Formula; Case; Functional; Shortest Ta-W distance from the solute [angstrom]; q_Bader of the Ta solute [e]; V_Voronoi of the Ta solute [Å³]
Ta at the Σ3 (111)[1-10] symmetric tilt grain boundary in bcc W; most stable site, one solute atom per 0.70 nm²; DFT-r2SCAN; 2.89; 1.00; 19.4